a mean-field microkinetic model on r²SCAN+rVV10//rev-vdW-DF2 (worse than guessing on published processes) run on iridium thermal ALD on the Ir(111) surface by alternating IrH(CO)4 and H2O pulses, doses: 10 Pa for 2 s then 100 Pa for 10 s, with 5 s purges (remark: this model missed its lab check; the model has no sink for the precursor's carbon, so any that stays limits growth; no sign that the precursor is stable) finished: highest temperature of the ALD window, scanned from 50 to 400 °C = 100 °C
a mean-field microkinetic model on optB88-vdW//rev-vdW-DF2 (worse than guessing on published processes) run on thermal ALD of Ru on Ru(0001) from Ru(CH2CHCH2)2(cod), then N2H4, doses: 10 Pa for 2 s then 100 Pa for 10 s, with 5 s purges, cod: 1,5-cyclooctadiene (remark: this model missed its lab check; the model has no sink for the precursor's carbon, so any that stays limits growth; no sign that the precursor is stable) finished: highest temperature of the ALD window, scanned from 50 to 400 °C = 400 °C
a mean-field microkinetic model on optB88-vdW//rev-vdW-DF2 (worse than guessing on published processes) run on thermal ALD of Rh on Rh(111) using sequential pulses of CpRh(C2H4)2, O2 and NH3, doses: 10 Pa for 2 s then 100 Pa for 10 s then 100 Pa for 10 s, with 5 s purges (remark: this model missed its lab check; the model has no sink for the precursor's carbon, so any that stays limits growth; no sign that the precursor is stable) finished: highest temperature of the ALD window, scanned from 50 to 400 °C = 400 °C
a mean-field microkinetic model on r²SCAN+rVV10//rev-vdW-DF2 (worse than guessing on published processes) run on thermal ALD of Mo on Mo(110) from Mo(PhMe)2, then O2, then H2, doses: 10 Pa for 2 s then 100 Pa for 10 s then 100 Pa for 10 s, with 5 s purges (remark: this model missed its lab check; depends on steps whose barriers are unknown; the model has no sink for the precursor's carbon, so any that stays limits growth; no sign that the precursor is stable; saturation is unsure, as dense layers rebuild the surface) finished: highest temperature of the ALD window, scanned from 50 to 400 °C = 400 °C